First-principles data

HSE06 hybrid DFT gives t-ZrO2:Ge (P42/nmc, Ge/total cations = 12.5%, dopants grouped on neighboring cation sites) (stress-free, Zr28Ge4O64 cell) (remark: the same calculation in r2SCAN+rVV10 missed its lab check) a direction-averaged clamped-strain static permittivity of 37.7, a smallest eigenvalue of the static εr tensor at zero strain change of 19.2, an intermediate principal low-frequency dielectric constant at constant strain, ionic plus electronic of 43.1 and an ε_max^S (static, largest principal value) of 50.8.
r2SCAN+rVV10 predicts that t-phase (P42/nmc) ZrO2 with Sn dopants on 6.25% of cation sites and non-charge-compensating vacancies on 1.56% of O sites (stress-free, one quasi-random Zr30Sn2O63 cell) (remark: this method missed its lab check) has a direction-averaged clamped-strain static permittivity of 48.0, a smallest eigenvalue of the static εr tensor at zero strain change of 19.0, an intermediate principal low-frequency dielectric constant at constant strain, ionic plus electronic of 60.5 and an ε_max^S (static, largest principal value) of 64.5.
DFT (PBEsol) predicts that anatase (TiO2)_8 containing 1 substitutional Sn at Ti positions ((001) film at 0% biaxial strain, space group P-42m, the ideal anatase cell's axes a ≤ b, single domain at 0 K and fixed strain) (remark: the same calculation in r2SCAN+rVV10 missed its lab check) has a ⟨εs⟩ of 49.2, a static out-of-plane permittivity of 24.9, an εa(0) of 61.4, a static permittivity εb of 61.4 and a static permittivity parallel to the c axis of 24.9.
r2SCAN meta-GGA gives charge-compensated Mg-doped tetragonal Hf0.5Zr0.5O2 (P42/nmc) with Mg on 3.12% of cation sites and vacancies on 1.56% of O sites (clamped to the polar phase's (111) plane at +1% biaxial strain, in its own lowest orientation, one quasi-random Zr16Hf15MgO63 cell) (remark: the same calculation in r2SCAN+rVV10 missed its lab check; the tetragonal cell is distorted, and is tetragonal only on average) a direction-averaged clamped-strain static permittivity of 36.5, a static permittivity normal to the film at fixed strain, with its fourfold axis at about 55° to the film's normal of 33.6, a smallest eigenvalue of the static εr tensor at zero strain change of 19.9, an intermediate principal low-frequency dielectric constant at constant strain, ionic plus electronic of 41.7 and an ε_max^S (static, largest principal value) of 48.0.
HSE06 hybrid DFT predicts that HfO2 in the polar orthorhombic Pca2_1 structure with Y replacing 6.25% and Ti replacing 3.12% of the cations, charge-balanced by vacancies on 1.56% of the O sites (stress-free, one quasi-random Hf29Y2TiO63 cell) has a direction-averaged clamped-strain static permittivity of 22.4, a static dielectric tensor component ε11 at fixed strain, with 1 along the long axis a of 18.9, a constant-strain static dielectric constant, b-axis component of 22.9 and an ε33^S (static, polar axis c) of 25.3.
DFT-LDA gives Ca-doped polar orthorhombic ZrO2 (Pca2₁) with Ca on 3.12% of cation sites and charge-compensating vacancies on 1.56% of O sites ((001) film at -2% biaxial strain, one quasi-random Zr31CaO63 cell) (remark: not checked against measurements) a direction-averaged clamped-strain static permittivity of 23.8, a clamped out-of-plane dielectric constant of the film (static) of 27.4, a tr(ε∞)/3 of 5.43, a static dielectric tensor component ε11 at fixed strain, with 1 along the long axis a of 19.9, a constant-strain static dielectric constant, b-axis component of 24.2 and an ε33^S (static, polar axis c) of 27.4.
r2SCAN+rVV10 with PBEsol's Born charges and ε∞ gives anatase TiO2:Al (2 Al replacing Ti, 1 O vacancy, 8-formula-unit cell) (lowest arrangement found, stress-free, space group P-1, the ideal anatase cell's axes a ≤ b, single domain at 0 K and fixed strain) (remark: this method missed its lab check; the anatase cell is partly reconstructed; a lower form of the anatase cell exists) a ⟨εs⟩ of 18.4, an εa(0) of 15.8, a static permittivity εb of 21.2 and a static permittivity parallel to the c axis of 18.2.
HSE06 hybrid DFT gives the tetragonal P42/nmc phase of Hf0.5Zr0.5O2 with Y (6.25% of cation sites) and Ce (3.12% of cation sites), charge-balanced by vacancies on 1.56% of the O sublattice (stress-free, one quasi-random Zr15Hf14Y2CeO63 cell) (remark: the same calculation in r2SCAN+rVV10 missed its lab check) a direction-averaged clamped-strain static permittivity of 45.0, a smallest eigenvalue of the static εr tensor at zero strain change of 21.9, an intermediate principal low-frequency dielectric constant at constant strain, ionic plus electronic of 47.0 and an ε_max^S (static, largest principal value) of 66.1.
r2SCAN meta-GGA gives aluminum- and fluorine-doped tetragonal HfO2 (space group P42/nmc) with Al on 3.12% of the cation sites and F on 1.56% of the anion sites (stress-free, one quasi-random Hf31AlO63F cell) (remark: the same calculation in r2SCAN+rVV10 missed its lab check; the tetragonal cell is distorted, and is tetragonal only on average; functionals disagree widely) a direction-averaged clamped-strain static permittivity of 28.1, a smallest eigenvalue of the static εr tensor at zero strain change of 17.7, an intermediate principal low-frequency dielectric constant at constant strain, ionic plus electronic of 33.0 and an ε_max^S (static, largest principal value) of 33.5.
r2SCAN+rVV10 gives Nd-doped polar orthorhombic Hf0.5Zr0.5O2 (Pca2₁) with Nd on 12.5% of cation sites and charge-compensating vacancies on 3.12% of O sites (stress-free, one quasi-random Hf14Zr14Nd4O62 cell) a direction-averaged clamped-strain static permittivity of 24.6, a static dielectric tensor component ε11 at fixed strain, with 1 along the long axis a of 21.2, a constant-strain static dielectric constant, b-axis component of 24.9 and an ε33^S (static, polar axis c) of 27.6.
DFT-LDA predicts that charge-compensated Sc-doped tetragonal ZrO2 (P42/nmc) with Sc on 6.25% of cation sites and vacancies on 1.56% of O sites (clamped to the polar phase's (001) plane at -1% biaxial strain, in its own lowest orientation, one quasi-random Zr30Sc2O63 cell) (remark: the same calculation in r2SCAN+rVV10 missed its lab check) has a direction-averaged clamped-strain static permittivity of 37.5, a static κ normal to the film at fixed strain, in-plane fourfold axis of 46.8, a smallest eigenvalue of the static εr tensor at zero strain change of 21.0, an intermediate principal low-frequency dielectric constant at constant strain, ionic plus electronic of 43.8 and an ε_max^S (static, largest principal value) of 47.5.
HSE06 hybrid DFT predicts that the P21/c monoclinic phase of ZrO2 with Y dopants on 3.12% of cation sites and V co-dopants on 3.12% (stress-free, one quasi-random Zr30YVO64 cell) has a direction-averaged clamped-strain static permittivity of 20.5, a smallest eigenvalue of the static εr tensor at zero strain change of 16.6, an intermediate principal low-frequency dielectric constant at constant strain, ionic plus electronic of 21.2 and an ε_max^S (static, largest principal value) of 23.9.
r2SCAN+rVV10 gives monoclinic HfO2, space group P21/c, with Ce substituted on 6.25% of the cation sublattice (clamped to the polar phase's (001) plane at -1% biaxial strain, in its own lowest orientation, one quasi-random Hf30Ce2O64 cell) (remark: not checked against measurements) a direction-averaged clamped-strain static permittivity of 17.8, a static κ normal to the film at fixed strain, long axis out-of-plane, 2-fold axis in-plane of 15.4, a tr(ε∞)/3 of 4.74, a smallest eigenvalue of the static εr tensor at zero strain change of 14.9, an intermediate principal low-frequency dielectric constant at constant strain, ionic plus electronic of 18.7 and an ε_max^S (static, largest principal value) of 19.7.
DFT-LDA gives monoclinic HfO2, space group P21/c, with Ti substituted on 25% of the cation sublattice (stress-free, one quasi-random Hf24Ti8O64 cell) a direction-averaged clamped-strain static permittivity of 21.4, a smallest eigenvalue of the static εr tensor at zero strain change of 16.3, an intermediate principal low-frequency dielectric constant at constant strain, ionic plus electronic of 22.4 and an ε_max^S (static, largest principal value) of 25.4.
DFT-LDA predicts that Hf-substituted perovskite CaTiO3 (7 Hf on Ti sites per 8 formula units) (one quasi-random cell, stress-free, space group P-1, pseudocubic axes a ≤ b ≤ c, single domain at 0 K and fixed strain) (remark: the same calculation in r2SCAN+rVV10 missed its lab check; r2SCAN+rVV10 overestimates undoped CaTiO3's permittivity) has a ⟨εs⟩ of 38.8, an εa(0) of 50.7, a static permittivity εb of 33.2 and a static permittivity parallel to the c axis of 32.7.
r2SCAN+rVV10 gives monoclinic P21/c ZrO2 with 3.12% cation-site Ba doping and 1.56% of O sites vacant for charge compensation (clamped to the polar phase's (001) plane at -2% biaxial strain, in its own lowest orientation, one quasi-random Zr31BaO63 cell) (remark: not checked against measurements) a direction-averaged clamped-strain static permittivity of 19.2, a static κ normal to the film at fixed strain, long axis out-of-plane, 2-fold axis in-plane of 16.7, a tr(ε∞)/3 of 4.91, a smallest eigenvalue of the static εr tensor at zero strain change of 16.3, an intermediate principal low-frequency dielectric constant at constant strain, ionic plus electronic of 20.3 and an ε_max^S (static, largest principal value) of 20.9.
r2SCAN+rVV10 gives monoclinic Hf0.5Zr0.5O2, space group P21/c, with Si substituted on 18.8% of the cation sublattice (stress-free, one quasi-random Hf13Zr13Si6O64 cell) (remark: the monoclinic phase is strongly distorted) a direction-averaged clamped-strain static permittivity of 18.6, a smallest eigenvalue of the static εr tensor at zero strain change of 16.2, an intermediate principal low-frequency dielectric constant at constant strain, ionic plus electronic of 18.8 and an ε_max^S (static, largest principal value) of 20.7.
DFT-LDA predicts that the Ba3Zr2O7 member of the Ruddlesden-Popper homologous series ((001) film at 0% biaxial strain, space group Cmcm, the ideal Ruddlesden-Popper cell's axes a ≤ b, single domain at 0 K and fixed strain) (remark: not checked against measurements; functionals give different space groups) has a ⟨εs⟩ of 39.8, a static out-of-plane permittivity of 24.2, an εa(0) of 47.6, a static permittivity εb of 47.6 and a static permittivity parallel to the c axis of 24.2.
DFT-LDA predicts that charge-compensated Be-doped tetragonal Hf0.5Zr0.5O2 (P42/nmc) with Be on 3.12% of cation sites and vacancies on 1.56% of O sites (clamped to the polar phase's (111) plane at 0% biaxial strain, in its own lowest orientation, one quasi-random Zr16Hf15BeO63 cell) (remark: the same calculation in r2SCAN+rVV10 missed its lab check) has a direction-averaged clamped-strain static permittivity of 40.2, a static permittivity normal to the film at fixed strain, with its fourfold axis at about 55° to the film's normal of 36.2, a smallest eigenvalue of the static εr tensor at zero strain change of 20.9, an intermediate principal low-frequency dielectric constant at constant strain, ionic plus electronic of 43.0 and an ε_max^S (static, largest principal value) of 56.6.
r2SCAN meta-GGA predicts that Gd,Ce-codoped m-Hf0.5Zr0.5O2 (P21/c), 6.25% Gd and 3.12% Ce per cation site, compensating V_O on 1.56% of O sites (stress-free, one quasi-random Zr15Hf14Gd2CeO63 cell) has a direction-averaged clamped-strain static permittivity of 19.3, a smallest eigenvalue of the static εr tensor at zero strain change of 16.5, an intermediate principal low-frequency dielectric constant at constant strain, ionic plus electronic of 19.7 and an ε_max^S (static, largest principal value) of 21.7.
r2SCAN meta-GGA predicts that monoclinic (P21/c) HfO2 with P on 12.5% of the cation sites and compensating vacancies on 3.12% of the cation sites (stress-free, one quasi-random Hf27P4O64 cell) has a direction-averaged clamped-strain static permittivity of 17.4, a smallest eigenvalue of the static εr tensor at zero strain change of 14.9, an intermediate principal low-frequency dielectric constant at constant strain, ionic plus electronic of 16.9 and an ε_max^S (static, largest principal value) of 20.4.
DFT-LDA predicts that Sc-doped anatase TiO2 with 2 Sc on the Ti sublattice and 2 Li at interstitial sites per 8 f.u. (lowest arrangement found, stress-free, space group C2/m, the ideal anatase cell's axes a ≤ b, single domain at 0 K and fixed strain) (remark: the same calculation in r2SCAN+rVV10 missed its lab check; functionals give different space groups) has a ⟨εs⟩ of 60.4, an εa(0) of 40.2, a static permittivity εb of 120 and a static permittivity parallel to the c axis of 21.2.
DFT (PBEsol) predicts that charge-compensated Ga-doped tetragonal Hf0.5Zr0.5O2 (P42/nmc) with Ga on 6.25% of cation sites and vacancies on 1.56% of O sites (clamped to the polar phase's (111) plane at -1% biaxial strain, in its own lowest orientation, one quasi-random Hf15Zr15Ga2O63 cell) (remark: the same calculation in r2SCAN+rVV10 missed its lab check; the tetragonal cell is distorted, and is tetragonal only on average) has a direction-averaged clamped-strain static permittivity of 38.2, a static permittivity normal to the film at fixed strain, with its fourfold axis at about 55° to the film's normal of 41.0, a smallest eigenvalue of the static εr tensor at zero strain change of 20.2, an intermediate principal low-frequency dielectric constant at constant strain, ionic plus electronic of 44.1 and an ε_max^S (static, largest principal value) of 50.2.
DFT (PBEsol) predicts that Ca-doped polar orthorhombic Hf0.5Zr0.5O2 (Pca2₁) with Ca on 3.12% of cation sites and charge-compensating vacancies on 1.56% of O sites ((001) film at -2% biaxial strain, one quasi-random Zr16Hf15CaO63 cell) (remark: not checked against measurements) has a direction-averaged clamped-strain static permittivity of 22.9, a clamped out-of-plane dielectric constant of the film (static) of 25.1, a tr(ε∞)/3 of 5.27, a static dielectric tensor component ε11 at fixed strain, with 1 along the long axis a of 19.8, a constant-strain static dielectric constant, b-axis component of 23.7 and an ε33^S (static, polar axis c) of 25.1.